Simulation summary

Si$_{0.5}$Ge$_{0.5}$(100) with OH bonded to each dimer's Si and H bonded to its Ge, alternating from side to side along the dimer row, band of the Ge-H stretch of GeH bonded to Ge and two Si (one mode per cell) at the reacting site before the step O-H* + Hf(NMe2)4 → O-Hf(NMe2)3* + HNMe2, 1.2 nm² supercell by DFT (PBEsol) (remark: one random arrangement of the alloy) -> harmonic wavenumber 1978 cm-1
InN (P63mc) with O on 6.25% of the N sites (2.0×10²¹ cm⁻³), periodic array of neutral dopants, at the undoped r2SCAN lattice, no spin-orbit coupling by LAK on r2SCAN geometries (remark: not checked against measurements) -> Fermi level above the conduction band edge (undoped host with as many electrons in rigid bands) 2.016 eV, density of states at the Fermi level (undoped host with as many electrons in rigid bands) 2.9e+21 per eV per cm³
a (100) superlattice of anatase TiO2 and SnO2, 3 and 1 cation planes in turn, stress-free, space group Pmma, the ideal anatase cell's axes, single domain at 0 K and fixed strain by DFT-LDA (remark: the same calculation in r2SCAN+rVV10 missed its lab check) -> permittivity between fields of ±1 MV/cm (normal to the layers) 48.1, polarization induced by 1 MV/cm (normal to the layers) 4.17 μC/cm², energy density stored at 1 MV/cm (normal to the layers) 2.06 J/cm³
bimolecular gas-phase exchange TaF$_5$ + Ga(CH$_3$)$_3$ → Ta(CH$_3$)F$_4$ + Ga(CH$_3$)$_2$F by r2SCAN-D4//ωB97X-D3(BJ) (remark: not checked against measurements) -> reaction enthalpy at 298 K 36.4 kJ/mol
Au [Fm-3m], 1/2⟨110⟩ 60° dislocation, Burgers vector 1/2⟨110⟩, line along ⟨110⟩, glide plane (111), dipole array with cores 22 Å apart by RPBE on PBEsol geometries (remark: not checked against measurements) -> line energy (core and elastic parts) 0.250 eV/Å
cubic diamond (C), substitutional platinum (Pt$_\text{C}$), charge -1, spin 3/2, about Td symmetry, nucleus: C with 4 C at 1.54 to 1.56 Å, 2.96 Å from the atom with the most spin, mean of 12 alike by hybrid DFT (HSE06) -> principal ¹³C hyperfine value (smallest in size) 4.44 MHz, principal ¹³C hyperfine value (middle in size) 5.30 MHz, principal ¹³C hyperfine value (largest in size) 5.87 MHz, core-polarization part of the isotropic ¹³C hyperfine coupling -0.61 MHz
splitting of SiH$_2$Cl$_2$* into SiHCl$_2$* and H* on Si-terminated RhSi(011) in the MnP structure type, indexed with b < a < c, precovered by 12.6 Si per square nanometre, 1.58 nm² surface supercell by r2SCAN+rVV10//rev-vdW-DF2 (remark: not checked against measurements; the search may have missed a lower arrangement of the layer) -> reaction energy (each species adsorbed separately) -0.95 eV
monoclinic ZrO2 [P21/c], Pb on Zr's site, charge +1, spin 1/2, about C1 symmetry by r2SCAN on HSE06 geometries -> net spin on all the O atoms 1.04 electrons, net spin on all the Pb atoms 0.00 electrons, net spin on all the Zr atoms -0.04 electrons
InGaZnO$_4$ in the amorphous state, In atom (with a share of the trapped electrons; neighbours O at 2.10, 2.17, 2.21 and 2.33 Å; H at 1.93 Å; nearest metal In at 2.98 Å; 1.68 Å from the defect) at an O vacancy holding one H (charge -1; as H on metal; the missing O was bonded to 3 In; nearest metals In at 1.7 Å, In at 1.8 Å, In at 2.2 Å, Zn at 3.1 Å and In at 3.2 Å) by LAK ΔSCF on r2SCAN geometries (remark: not checked against measurements; a learned potential made the glass; it may ionize in a larger cell; metals trap two of the electrons, and in HSE06 such forms are almost never as stable as charge +1; without the cell's charged background, about 0.2 eV higher per unit of positive charge) -> core-level In 3d binding-energy shift (relative to its element's mean in the defect-free film) -0.75 eV
the reactant complex of the gas-phase protolysis Al(CH3)2Cl + HN(CH3)2 → Al(N(CH3)2)(CH3)Cl + CH4, singlet by ωB97X-D3(BJ) -> Al-C distance (bond that the reaction breaks) 1.96 Å, Al-C Mayer bond order (bond that the reaction breaks) 1.07, H-N distance (bond that the reaction breaks) 1.02 Å, H-N Mayer bond order (bond that the reaction breaks) 0.94, Al-N distance (bond that the reaction forms) 2.04 Å, Al-N Mayer bond order (bond that the reaction forms) 0.51
a single Ga adatom on W(100) by RPBE (remark: the same calculation in r2SCAN+rVV10 missed its lab check on metal adatoms) -> adsorption energy from the free atom (negative if bound) -3.810 eV
β-Si$_3$N$_4$(0001) (NH$_2$: 6.0 nm⁻², NH: 6.0 nm⁻²), band of the bend of CH bonded to two C and Hf (the 5th highest in wavenumber of 5 such; 5 modes per cell) at the reacting site after the step N-H* + Hf(MeCp)2Me(OMe) → N-Hf(MeCp)2(OMe)* + CH4, 1.5 nm² supercell by rev-vdW-DF2 (remark: not checked against measurements; the product may have lower forms) -> infrared intensity (per cell, field normal to the surface) 23 km/mol
Ti$_5$Si$_3$ [P6$_3$/mcm], (0001) face, Mn5Si3-type structure, 15.3 Å slab, relaxed in the 1×1 cell, cut between atomic planes 1.28 Å apart, with Ti outermost on one side and Ti and Si on the other, on the side cut with Ti outermost, for the outermost Ti atom by DFT (r2SCAN) (remark: r2SCAN probably overstates the clean faces' magnetism) -> outward displacement from the bulk site 0.01 Å, lateral displacement from the bulk site 0.00 Å, Bader charge 0.88 e, shortest Ti-Ti distance 2.513 Å, atomic magnetic moment 1.12 μB
amorphous In-Ga oxide (In:Ga = 1:2), O vacancy holding one H (charge 0; as H on metal; the missing O was bonded to 1 In and 2 Ga; nearest metals Ga at 1.8 Å, In at 2.2 Å, Ga at 2.3 Å, Ga at 3.3 Å and Ga at 3.7 Å) by HSE06 on r2SCAN geometries (remark: not checked against measurements; a learned potential made the glass; this form is never the stable one in HSE06) -> standard deviation of the whole ESR pattern from In, Ga and H hyperfine splittings 104.6 mT, standard deviation of the whole ESR pattern from In, Ga and H hyperfine splittings (without the nucleus that adds most) 22.3 mT, participation ratio of the spin (as a share of a cell of about 180 atoms) 0.026
non-crystalline Ga-Zn oxide of metal composition Ga:Zn = 5:1, Ga atom (bonded to 4 O; 3.89 Å from the defect) at interstitial H (charge -1; as H on metal; nearest metals Ga at 1.5 Å, Zn at 2.1 Å, Ga at 2.5 Å, Ga at 2.8 Å and Ga at 2.9 Å) by DFT (r2SCAN) (remark: not checked against measurements; a learned potential made the glass; usually not the lowest form at this charge; without the cell's charged background, about 0.2 eV higher per unit of positive charge; with the core hole its sign may differ) -> initial-state Ga 1s binding-energy shift (relative to its element's mean in the defect-free film) -0.39 eV, initial-state Ga 1s binding-energy shift (relative to the same atom without the defect) -0.28 eV
Al$_2$Pt [Fm$\bar{3}$m], free-standing [100] nanowire (d = 1.15 nm), modeled as a periodic Al$_{24}$Pt$_{12}$ cell of 36 atoms by RPBE on rescaled r2SCAN geometries (remark: partly reconstructed from the ideal cut) -> density of states at the Fermi level 0.307 states/(eV atom)